Calculated properties

Within DFT-HSE06, a Si vacancy near the SiO2/Si(110) interface (4.7 Å into the Si from interface 1, at a site bonded to 4 Si) (remark: one site in one model; shallow levels aren't counted) is found to have a stable charge state q for E_F = E_V (Si) of 0.00 e and a thermodynamically stable charge state for E_F at the Si CBM of -2 e.